Calculated properties

Q: What does ωB97M-V//ωB97X-D3(BJ) give for the gas-phase oxygen transfer IrCl(CO)2 + N2O → IrOCl(CO)2 + N2 (remark: this method missed its lab check on activation energies; strong spin-orbit coupling is left out; a far lower saddle may exist)?
A: The TS enthalpy relative to isolated reactants (triplet surface, T = 298 K) is 170.9 kJ mol⁻¹.

Q: What does PBEsol on HSE06 geometries give for N on O's site next to Zr on La's site in hexagonal La2O3 in P-3m1 (charge +3, spin 1/2, on the O site with 4 La at a mean 2.39 Å, about C1 symmetry, nucleus: Zr with 5 O at 2.08 to 2.17 Å and 1 N at 2.25 Å, part of the defect, 2.25 Å from the atom with the most spin)?
A: The CQ(⁹¹Zr) is -34.6 MHz and the spin-up minus spin-down electron count in the atom's Voronoi cell is 0.001 electrons.

Task: estimate the r²SCAN on r²SCAN+rVV10 geometries result for chlorine-doped 2H-WS₂ (P63/mmc) at a doping level of 3.7×10²⁰ atoms/cm³ (1% S-site substitution) (bulk layered host, neutral dopants in periodic supercell geometry, lattice held at undoped r2SCAN+rVV10 values, site sym. m, w/o SOC) (remark: not checked against measurements; another form is close in energy, and other methods may prefer it; other states lie between the host-like edges).
Answer: computed ΔEg on doping (host-like band edges) -0.023 eV

Task: estimate the r²SCAN-D4//ωB97X-D3(BJ) result for the reactant-side complex (gas-phase ligand exchange, TaH(CH₃O)₄ + AlH₃ → TaH₂(CH₃O)₃ + AlH₂(CH₃O)) (in the singlet electronic state) (remark: not checked against measurements).
Answer: relative enthalpy ΔH at 298 K (isolated reactants taken as zero) -143.8 kJ mol⁻¹

Q: What does RPBE//rev-vdW-DF2 give for NH₂ on Mo(321) at an initial Cp coverage of 2.4 nm⁻² (slab cell with a surface area of 1.67 nm²) (remark: the same calculation in rev-vdW-DF2 missed its lab check on clean surfaces; the layer rearranges into a lower form than its reference; the clean surface's cell may differ in width)?
A: The adsorption energy difference from the bare surface (positive if weaker) is 0.43 eV.

Q: What does RPBE//r²SCAN+rVV10 give for the reaction Al* + 3 F* + CH3COOH(g) → AlF2(CH3COO)(g) + HF(g) at the added Al atom (originally bonded to 5 F) on α-AlF₃(011̄2) with one extra AlF₃ formula unit (1.92 nm² slab cell) (remark: r2SCAN+rVV10 missed its lab check on which materials etch)?
A: The total reaction energy per atom removed is 1.51 eV.

Q: What does PBE0-D3(BJ)//ωB97X-D3(BJ) give for the gas-phase dissociative ionization e⁻ + AsMe2(OSiMe3) → AsMe(OSiMe3) + CH3⁺ + 2 e⁻ (remark: not checked against measurements)?
A: The reaction threshold energy from thermochemistry at 0 K is 12.66 eV.

Task: estimate the DD-PBE0 on HSE06 geometries result for Os on Si's site in 4H-SiC in P63mc (4H polytype, charge -1, spin 1/2, on the hexagonal site of Si, about Cs symmetry, nucleus: Si with 4 C at 1.87 to 1.90 Å, 3.09 Å from the atom with the most spin) (remark: the isotropic part lacks core polarization).
Answer: Fermi-contact hyperfine coupling a for silicon-29 -23.0 MHz and anisotropic ²⁹Si hyperfine constant b (A∥ = a + 2b) -1.38 MHz

Task: estimate the LAK ΔSCF on r²SCAN geometries result for a Zn atom (neighbours O at 1.93, 1.96, 1.99 and 2.04 Å; nearest metal Ga at 2.97 Å; 2.04 Å from the defect) at an O vacancy (charge +2; the missing O was bonded to 1 In and 2 Zn; nearest metals Zn at 2.0 Å, In at 2.2 Å, Zn at 2.4 Å, Ga at 2.7 Å and Ga at 2.7 Å) in amorphous InGaZnO₄ (remark: not checked against measurements; a learned potential made the glass; without the cell's charged background, about 0.2 eV higher per unit of positive charge).
Answer: Zn 2p XPS binding energy shift vs. the mean over Zn atoms in the defect-free film 0.06 eV

Task: estimate the RPBE//r²SCAN+rVV10 result for the etch step (*O)3SiF + HCl(g) + NH3(g) → (*O)2SiClF + *OH + NH3(g) (HCl breaking the Si-O back bond, with NH3 as the proton's relay) on α-cristobalite SiO₂(101) surface with 4.9 single silanols/nm² (A_cell = 1.63 nm²) (remark: r2SCAN+rVV10 missed its lab check on barriers; a higher saddle may lie on the way; the saddle covers only a later part of the step).
Answer: TS energy relative to isolated reactants 1.12 eV

Task: estimate the ωB97M-V with measured sublimation enthalpies and rev-vdW-DF2's formation energy of the solid result for the reaction Ru(acac)3(g) + 2 AlH(CH3)2(g) → RuAl(s) + AlH2(acac)(g) + 2 CHCCCH(g) + 4 CO(g) + 7 H2(g) + 2 CH4(g) (acac: acetylacetonate) (remark: this method missed its lab check).
Answer: ΔH_298K for the reaction 8.49 eV

Q: What does r²SCAN give for Ag on Ga's site in zinc-blende GaP in F-43m?
A: The Q_Bader(Ag), q = 0 is 0.17 e and the Q_Bader(Ag), q = -2 is 0.09 e.

Task: estimate the GGA-PBEsol result for the band of the bend of OH bonded to two Al (the highest in wavenumber of 4 such; one mode per cell) at the reacting site after the step O-SiMe3* + AlMe3 → O-AlMe2* + SiMe4 (earlier: SiMe3(NMe2) binds at O-H and loses NMe2 as HNMe2) on hydroxylated α-Al₂O₃(0001) (15.3 bridging OH/nm²) (1.4 nm² per periodic cell) (remark: not checked against measurements; the product may have lower forms; rough, from few k-points).
Answer: in-plane IR intensity per cell (x + y) 120 km/mol

Task: estimate the PBEsol ΔSCF on r²SCAN+rVV10 geometries result for a Si atom (in C5H16NSi2; bonded to N and 2 C, and to N of the surface) of reacted SiMe3(NHSiMe3) (split into C5H16NSi2 (on Al and N) and CH3 (on Al)) on clean AlN(101̄0) surface (surface coverage 0.59 nm⁻²) (remark: not checked against measurements; other products may be lower).
Answer: Si 2p3/2 core-electron binding-energy shift relative to Si with N and 3 C neighbours in gas-phase SiMe3(NHSiMe3) 0.33 eV

Task: estimate the r²SCAN+rVV10 result for Al₀.₇₅Sc₀.₂₅N in the flat-layer P6_3/mmc-type hexagonal structure (planarity imposed), with Mg on 8.33% and Si on 8.33% of cation sites (fully relaxed Al₂₈Sc₁₂Si₄Mg₄N₄₈ supercell, one special quasi-random structure).
Answer: effective coordination number of aluminum 4.5, mean bond distance of Al to its bonded neighbours 1.964 Å, effective coordination number of silicon 4.3, mean bond distance of Si to its bonded neighbours 1.839 Å, effective coordination number of scandium 4.8 and mean bond distance of Sc to its bonded neighbours 2.106 Å

Task: estimate the r²SCAN result for H interstitial near the Al₂O₃–Ge(001) interface (0.0 Å into the amorphous Al2O3 from interface 2, the lower (001) face of Ge against Al2O3, bonded to 1 O at charge +1, bonded to 1 Ge at charge -1, Fermi level at the VBM of Ge, against H2 molecules) (remark: one site in one model; not checked against measurements).
Answer: formation energy of the +1 charge state -0.42 eV

Q: What does LAK on r²SCAN geometries give for an In atom (bonded to 5 O; 3.61 Å from the defect) at interstitial H (charge +1; as a hydroxyl; nearest metals In at 2.7 Å, In at 2.7 Å, In at 2.8 Å, Ga at 3.0 Å and Ga at 3.4 Å) in a-In-Ga-O (cation ratio In:Ga = 1:1) (remark: such values missed their lab check, which had only other elements; a learned potential made the glass)?
A: The C_Q (e²qQ/h) of ¹¹⁵In is 244 MHz.

Task: estimate the r²SCAN result for a Ga atom (bonded to 4 O; 3.24 Å from the defect) at an O vacancy (charge 0; the missing O was bonded to 1 In, 1 Ga and 1 Zn; nearest metals Zn at 1.6 Å, Ga at 1.6 Å, In at 2.2 Å, Ga at 3.2 Å and Ga at 3.7 Å) in amorphous In-Ga-Zn oxide (In:Ga:Zn = 3:2:1) (remark: not checked against measurements; a learned potential made the glass; with the core hole its sign may differ).
Answer: Ga 1s binding energy shift in the initial-state approximation, relative to the Ga mean in the pristine film 0.04 eV and Ga 1s binding energy shift without final-state effects, relative to the same atom in the absence of the defect -0.24 eV

Task: estimate the B3LYP-D4/C-PCM result for the aqueous oxidation of the Si-Si bond of Si(SiH3)(OH)2-SiH3 (a cluster model of silicon) by Cl2 (3 further explicit waters, etchant at 1 mol/L, one-step oxidation) (remark: this method missed its lab check).
Answer: rise in G at 25 °C evaluated between the same two points as the ωB97M-V barrier 50.3 kJ mol⁻¹

Task: estimate the r²SCAN+rVV10 result for a shorted capacitor of wurtzite ZnO (0001) between Co(0001) electrodes (8 cation planes thick, hcp Co strained to fit the film, abrupt single-domain model, planes counted from the interface that the polarization points away from) (remark: not checked against measurements; an electrode reconstructed).
Answer: average Bader charge of the cations in cation plane 1 1.24 e, average Bader charge of the cations in cation plane 2 1.26 e, average Bader charge of the cations in cation plane 3 1.26 e, average Bader charge of the cations in cation plane 4 1.26 e, average Bader charge of the cations in cation plane 5 1.27 e and average Bader charge of the cations in cation plane 6 1.27 e

Task: estimate the rev-vdW-DF2 result for the reaction Si2Cl6* → 2 SiCl3* on Si/Ti-terminated C54-TiSi2(131) (axes a < b < c) (remark: this method missed its lab check; the path may rise further; only an estimate, as no saddle converged).
Answer: intrinsic activation energy of the surface step, from the adsorbed reactant 0.39 eV and transition-state energy relative to the gas-phase reactant -0.78 eV

Task: estimate the r²SCAN+rVV10 result for a gain peak (mostly the Mo-O stretch of O bonded to Mo) in the infrared difference spectrum (after less before, reacting groups only, field normal to the surface, 20 cm-1 line width) of the step MoO2Cl2 → MoO2Cl* + Cl* on bare GaN(10-10) (1.0 nm² cell) (remark: the product may have lower forms).
Answer: harmonic frequency 1037 cm^-1

Q: What does RPBE//rev-vdW-DF2 give for the reaction Ru(Me-amd)2(CO)2* → Ru(Me-amd)(CO)2* + Me-amd* on Ru(10-15) precovered with 5.9 CO per nm² (1.69 nm² cell, Me-amd: N,N'-dimethylacetamidinate) (remark: any barrier to entering the layer is left out)?
A: The transition-state energy relative to the gas-phase reactant is 0.72 eV.

Q: What does r²SCAN+rVV10 give for Pca2₁ ZrO₂ with 3.12% Zn on cation sites, compensated by vacancies on 1.56% of O sites ((111) film, +2% biaxial strain, Zr₃₁ZnO₆₃ SQS cell, homogeneous polarization switching via Pbcm with O crossing the cation planes)?
A: The mean anion–cation relative displacement is 0.772 Å and the effective charge per anion over the polarisation reversal path is -2.00 e.

Task: estimate the PBE0-D3(BJ)//ωB97X-D3(BJ) result for the reaction of SiH₃N(CH₃)₂ with HBr to form SiH₃Br and HN(CH₃)₂ in the gas phase.
Answer: heat of reaction ΔH at 298 K -40.8 kJ mol⁻¹

Q: What does BEEF-vdW on rev-vdW-DF2 geometries give for an ordered monolayer of the carboxylic acid C12H22O2 (R-COOH → RCOO* + H*, R = undec-10-enyl, H* on a surface anion) on bare rutile TiO2(110) (remark: not checked against measurements; sensitive to the slab's thickness; a small difference, which magnifies errors; at one density or more, not every molecule is bonded to the surface; at one density or more, protons moved, so the layer isn't quite the equation's product)?
A: The reaction energy ΔEr per molecule inserted into the monolayer (from 3.49 to 5.23 molecules/nm², negative if downhill) is -1.0 eV.

Task: estimate the r²SCAN-D4/SMD//B3LYP-D4 result for Sn-O bond breaking by H₃PO₄(aq) in SnO₂ modeled as a Sn(OH)F₂-OSn(OH)₃ cluster (3 added explicit waters, c(etchant) = 1 mol/L, via initial addition of the new group to the metal) (remark: this method missed its lab check; includes the metal's uptake of water; the metal may hold too few waters; forms with a further bridge, which can be much lower, were left out).
Answer: free energy of the pre-reaction complex with respect to the isolated reactants at 25 °C -133.3 kJ mol⁻¹, ΔG‡(TS1) vs. separated reactants (Sn–O formation, 25 °C) -118.3 kJ mol⁻¹, ΔG(INT) relative to isolated reactants (bond unbroken, new metal-bound group other than H₂O, T = 25 °C) -165.5 kJ mol⁻¹ and G(product complex) − G(separated reactants) at 25 °C -152.2 kJ mol⁻¹

Q: What does transition-state theory with Eckart tunneling on r²SCAN-D4//ωB97X-D3(BJ) give for the gas-phase ligand exchange PtH2(MeCp)(CH3) + BH3 → PtH3(MeCp) + BH2CH3 (remark: not checked against measurements)?
A: The log10 of the high-pressure-limit rate constant (cm³ molecule⁻¹ s⁻¹) at 100 °C is -19.8, the log10 of the high-pressure-limit rate constant (cm³ molecule⁻¹ s⁻¹) at 200 °C is -18.4, the log10 of the high-pressure-limit rate constant (cm³ molecule⁻¹ s⁻¹) at 300 °C is -17.5 and the log10 of the high-pressure-limit rate constant (cm³ molecule⁻¹ s⁻¹) at 400 °C is -16.8.

Q: What does optB88-vdW//rev-vdW-DF2 give for the WBr₅* → WBr₄* + Br* step on Si-terminated t-WSi₂(112) at a N(CH₃)₂ precoverage of 3.2 nm⁻² (slab cell with a surface area of 1.24 nm²) (remark: the same calculation in rev-vdW-DF2 missed its lab check on clean surfaces' barriers; the barrier may be too high, as the path starts above the reactants' lowest state; the surface itself rearranges; the layer rearranges into a higher form than its reference, and a lower one may exist)?
A: The intrinsic activation energy of the surface step, from the adsorbed reactant is 0.50 eV, the transition-state energy relative to the gas-phase reactant is -1.22 eV and the coverage-induced shift of the transition-state energy from its clean-surface value, both relative to the gas phase is 2.07 eV.

Task: estimate the r²SCAN result for an O atom (bonded to 4 Zn at 1.96 to 2.05 Å) (the higher in coupling of 2 such) in amorphous Ga-Zn oxide (Ga:Zn = 1:5) (defect-free, quenched sample 6) (remark: such values missed their lab check; a learned potential made the glass).
Answer: ¹⁷O quadrupolar coupling constant C_Q -2.00 MHz and EFG asymmetry parameter η 0.78

Q: What does BEEF-vdW on rev-vdW-DF2 geometries give for an ordered monolayer of the carboxylic acid C13H23F3O2 (R-COOH → RCOO* + ½ H2, R = 12,12,12-trifluorododecyl) on pristine TiN(100) (remark: not checked against measurements; a small difference, which magnifies errors)?
A: The reaction energy ΔEr per molecule inserted into the monolayer (from 3.20 to 3.74 molecules/nm², negative if downhill) is -2.8 eV and the reaction energy ΔEr per molecule inserted into the monolayer (from 3.74 to 4.48 molecules/nm², negative if downhill) is -3.1 eV.

Task: estimate the PBEsol on HSE06 geometries result for O on As's site next to Te on As's site in zinc-blende GaAs in F-43m (charge +1, spin 1/2, about C1 symmetry, nucleus: As with 4 Ga at 2.44 to 2.46 Å, 2.46 Å from the atom with the most spin) (remark: this charge is never the stable one).
Answer: eQV_zz/h at the ⁷⁵As nucleus 23.3 MHz and spin-up minus spin-down electron count in the atom's Voronoi cell 0.043 electrons